CuInTe2 (R3m), neutral Cu interstitial, 28-atom cell
functional: DFT-r2SCAN
density of states within about 0.4 eV of the Fermi energy: 0.185 states/eV per atom

hexagonal Al1 C3 Hf4 (P63/mmc), N on the C site (site 1 of 2), N doping level: 4.17%
functional: DFT (LDA)
density of states within about 0.4 eV of the Fermi energy: 0.237 states/eV per atom

monoclinic N7 Zr8 (C2/m)
functional: DFT-HSE06
density of states within about 0.4 eV of the Fermi energy: 0.261 states/eV per atom

Sn3Ge3Si (Cm), neutral Sn vacancy (site 5 of 6), 42-atom cell
functional: HSE12
density of states within about 0.4 eV of the Fermi energy: 0.139 states/eV per atom

tetragonal Sn1 V3 (P4/mmm), Pb on the Sn site, site fraction 1/8
functional: DFT (LDA)
density of states within about 0.4 eV of the Fermi energy: 1.013 states/eV per atom

tetragonal Nb1 Sc2 Zn1 (P4/mmm), Ti on the Nb site, site fraction 1/8
functional: DFT-HSE06
remark: doubtful: the average over energy may be far from the value at the Fermi level itself, and can even change the other way
density of states within about 0.4 eV of the Fermi energy: 0.628 states/eV per atom

trigonal Ba3 Nb2 O9 Ti1 (P-3m1)
functional: WC
density of states within about 0.4 eV of the Fermi energy: 0.243 states/eV per atom

TiV2Sb (P42/mmc), neutral V vacancy, 32-atom cell
functional: DFT-r2SCAN
density of states within about 0.4 eV of the Fermi energy: 1.086 states/eV per atom